Computed values

We ran HSE06 on r²SCAN geometries on an O atom (bonded to 1 In, 1 Ga and 1 Zn; 2.85 Å from the defect) at an O vacancy holding one H (charge -1; as H on metal; the missing O was bonded to 1 Ga and 2 Zn; nearest metals Zn at 1.3 Å, Zn at 1.6 Å, Ga at 1.7 Å, In at 3.1 Å and Zn at 3.5 Å) in reduced-density amorphous InGaZnO4 (ρ = 5.24 g cm⁻³) (remark: such values missed their lab check; a learned potential made the glass; metals trap two of the electrons, and in HSE06 such forms are almost never as stable as charge +1) and found that its ¹⁷O quadrupolar coupling constant C_Q is 5.56 MHz.